DFT results

Calculations on SnH5C2PO3 (space group Cc, No. 9) with r²SCAN+rVV10 yield an average QTAIM charge of Sn of 1.50 e, an average QTAIM charge of H of 0.03 e, an average QTAIM charge of C of -0.36 e, an average QTAIM charge of P of 3.65 e and an average QTAIM charge of O of -1.53 e.
Calculations on Sc3Pt4Ga4 (space group Immm, No. 71) with DFT (r2SCAN) yield an average QTAIM charge of Sc of 1.68 e, an average QTAIM charge of Pt of -1.66 e and an average QTAIM charge of Ga of 0.40 e.
With DFT (r2SCAN), we obtain for CaNi2RhB (space group P4/mmm, No. 123) an average QTAIM charge of Ca of 1.30 e, an average QTAIM charge of Ni of -0.16 e, an average QTAIM charge of Rh of -0.62 e and an average QTAIM charge of B of -0.36 e.
Calculations on Ca3SnSi2O9 (space group P21/c, No. 14) with DFT (r2SCAN) yield an average QTAIM charge of Ca of 1.63 e, an average QTAIM charge of Sn of 2.58 e, an average QTAIM charge of Si of 3.31 e and an average QTAIM charge of O of -1.57 e.
Calculations on ZrPdGe (space group Pnma) with DFT (r2SCAN) yield an average QTAIM charge of Zr of 1.60 e, an average QTAIM charge of Pd of -0.79 e and an average QTAIM charge of Ge of -0.81 e.
With DFT (r2SCAN), we obtain for Na3PdRh3O8 (space group R-3m) an average QTAIM charge of Na of 0.88 e, an average QTAIM charge of Pd of 1.35 e, an average QTAIM charge of Rh of 1.34 e and an average QTAIM charge of O of -1.00 e.
Calculations on Bi2CmO4I (space group P4/mmm, No. 123) with DFT (r2SCAN) yield an average QTAIM charge of Bi of 1.83 e, an average QTAIM charge on Cm of 2.17 e, an average QTAIM charge of O of -1.29 e and an average QTAIM charge of I of -0.65 e.
With DFT (r2SCAN), we obtain for LaCu7O12 (space group Im-3, No. 204) an average QTAIM charge of La of 2.17 e, an average QTAIM charge of Cu of 1.40 e and an average QTAIM charge of O of -1.00 e.
With DFT (r2SCAN), we obtain for Ag5Sn (space group C2, No. 5) an average QTAIM charge of Ag of -0.06 e and an average QTAIM charge of Sn of 0.31 e.
Calculations on Cd4ZnS5 (space group R3m) with DFT (r2SCAN) yield an average QTAIM charge of Cd of 0.93 e, an average QTAIM charge of Zn of 0.98 e and an average QTAIM charge of S of -0.94 e.
Calculations on Na2AgRhF8 (space group Cmmm, No. 65) with DFT (r2SCAN) yield an average QTAIM charge of Na of 0.91 e, an average QTAIM charge of Ag of 1.25 e, an average QTAIM charge of Rh of 2.05 e and an average QTAIM charge of F of -0.64 e.
With DFT (r2SCAN), we obtain for LaMg2In3 (space group P63/mmc, No. 194) an average QTAIM charge of La of 1.26 e, an average QTAIM charge of Mg of 1.33 e and an average QTAIM charge of In of -1.31 e.
With DFT (r2SCAN), we obtain for Mg2AgGa5 (space group I4/mmm) an average QTAIM charge of Mg of 1.54 e, an average QTAIM charge of Ag of -0.55 e and an average QTAIM charge of Ga of -0.51 e.
Calculations on K2Mg2Nb4O13 (space group C2/m) with DFT (r2SCAN) yield an average QTAIM charge of K of 0.88 e, an average QTAIM charge of Mg of 1.76 e, an average QTAIM charge of Nb of 2.82 e and an average QTAIM charge of O of -1.27 e.
With DFT (r2SCAN), we obtain for CoNiZn2 (space group P4/mmm, No. 123) an average QTAIM charge of Co of -0.08 e, an average QTAIM charge of Ni of -0.26 e and an average QTAIM charge of Zn of 0.17 e.
With DFT (r2SCAN), we obtain for TiFeAl (space group Pnma) an average QTAIM charge of Ti of 1.07 e, an average QTAIM charge of Fe of -1.74 e and an average QTAIM charge of Al of 0.68 e.
With DFT (r2SCAN), we obtain for Ba2CuAu (space group Pmc21, No. 26) an average QTAIM charge of Ba of 1.09 e, an average QTAIM charge of Cu of -0.81 e and an average QTAIM charge of Au of -1.36 e.
With DFT (r2SCAN), we obtain for Y2ScZrP4 (space group P2/m, No. 10) an average QTAIM charge of Y of 1.80 e, an average QTAIM charge of Sc of 1.71 e, an average QTAIM charge of Zr of 1.87 e and an average QTAIM charge of P of -1.80 e.
With DFT (r2SCAN), we obtain for Ag6MgS4 (space group P42/nmc, No. 137) an average QTAIM charge of Ag of 0.37 e, an average QTAIM charge of Mg of 1.68 e and an average QTAIM charge of S of -0.97 e.
Calculations on Hf3VTe8 (space group R-3m, No. 166) with r²SCAN+rVV10 yield an average QTAIM charge of Hf of 1.78 e, an average QTAIM charge of V of 1.17 e and an average QTAIM charge of Te of -0.82 e.
Calculations on BiPt2Te2 (space group P63/mmc) with r²SCAN+rVV10 yield an average QTAIM charge of Bi of 0.76 e, an average QTAIM charge of Pt of -0.60 e and an average QTAIM charge of Te of 0.22 e.
Calculations on RbKRuCl6 (space group P312, No. 149) with r²SCAN+rVV10 yield an average QTAIM charge of Rb of 0.89 e, an average QTAIM charge of K of 0.86 e, an average QTAIM charge of Ru of 1.46 e and an average QTAIM charge of Cl of -0.54 e.
Calculations on NaFeN (space group P21/c, No. 14) with DFT (r2SCAN) yield an average QTAIM charge of Na of 0.82 e, an average QTAIM charge of Fe of 0.79 e and an average QTAIM charge of N of -1.61 e.
Calculations on K2PtI2Br4 (space group I4/mmm, No. 139) with r²SCAN+rVV10 yield an average QTAIM charge of K of 0.87 e, an average QTAIM charge of Pt of 0.49 e, an average QTAIM charge of I of -0.28 e and an average QTAIM charge of Br of -0.42 e.